First-principles data

free-standing (101) slab of polar orthorhombic (Pca21) ZrO2 with 8 cation layers, bulk P along [001], HF surface density of 3 per 37 Å² on each of the two faces; PBEsol on r2SCAN+rVV10 geometries (remark: not checked against measurements; includes the effect of the field from its faces' net charge; it may have no barrier to the lower form; only metastable); surface excess energy per unit area relative to the parent crystal and gaseous HF at 0 K, averaged over both sides -0.629 J/m2; relative energy (references: bulk monoclinic P21/c and free HF, 0 K) -129.7 meV per cation; ΔE per adsorbed HF with respect to the clean film (negative when adsorption is favored) -1.861 eV
free-standing (101) slab of polar orthorhombic (Pca21) HfO2 with 8 cation layers, bulk P along [001], HF surface density of 1 per 36 Å² on each of the two faces; LDA on r2SCAN+rVV10 geometries (remark: not checked against measurements; includes the effect of the field from its faces' net charge); surface excess energy per unit area relative to the parent crystal and gaseous HF at 0 K, averaged over both sides 0.846 J/m2; relative energy (references: bulk monoclinic P21/c and free HF, 0 K) 288.9 meV per cation; ΔE per adsorbed HF with respect to the clean film (negative when adsorption is favored) -3.089 eV
free-standing (-101) slab of monoclinic (P21/c) Hf0.5Zr0.5O2 with 3 cation layers, plane-by-plane Hf/Zr ordering, uncovered surfaces; one-shot HSE06 on r2SCAN+rVV10 orbitals and geometries (remark: not checked against measurements; the film left that phase as it relaxed, and what it became depends on the search); surface excess energy per unit area relative to the parent crystal, averaged over both sides 1.228 J/m2; E − E(bulk monoclinic P21/c) 895.0 meV per cation